Ag2IrF6 in C2/m by r2SCAN (remark: has imaginary modes; without LO-TO splitting) -> highest-frequency Γ mode without LO–TO splitting 571 1/cm